Computed values

compound & symmetry & system & theory & remark & result \\
\hline
Zr3O & No. 182 & Cl atom occupying an O lattice site, 1 in 6 & DFT-PBEsol & - & density of states within about 0.4 eV of the Fermi level 0.702 states/eV per atom \\
Sc4In3N7 & Imm2 & As substituting for N (site 3 of 7), 1 in 14 & r²SCAN+D3(BJ) & - & computed widest gap near the Fermi level 0.719 eV; computed gap between filled and empty levels 0.719 eV \\
In5AlN4As2 & No. 156 & - & r²SCAN+D4 & - & density of states within about 0.4 eV of the Fermi level 0.137 states/eV per atom \\
HgSe & Pmmn & (100) surface, 10.8 Å film & HISS+SOC & - & electron affinity 4.7 eV \\
CdZn5Se4Te2 & No. 8 & Hg atom occupying a Zn lattice site (site 5 of 5), 1 in 15 & DFT-r2SCAN & - & computed widest gap near the Fermi level 1.029 eV; computed gap between filled and empty levels 1.029 eV \\
InAlSe3 & No. 36 & - & SCAN & doubtful: it includes the strain energy of another functional's geometry & energy of formation -0.8 eV/atom \\
V6IrAu & No. 200 & neutral interstitial B atom, 32-atom cell & MS0 & - & density of states within about 0.4 eV of the Fermi level 0.943 states/eV per atom \\
InRhF6 & No. 12 & freestanding sheet, 2 layers & optB88-vdW & - & hole mass (harmonic mean over directions) 4.723 m_e \\
ScBiFe2O6 & No. 38 & neutral O vacancy (next to 1 Fe), 30-atom cell & DFT (LDA) & not the ground state & net spin moment of the cell 28 μB; largest spin moment on one atom 3.837 μB \\
MgZnSi2O6 & C2/c & - & DFT-PBEsol & - & mean electron mass 0.45 m_e \\
Sc5SiS5 & No. 12 & - & DFT-r2SCAN & - & energy of formation -2.0 eV/atom \\
ScPtGe & No. 62 & - & DFT-HSE06 & - & density of states within about 0.4 eV of the Fermi level 0.309 states/eV per atom \\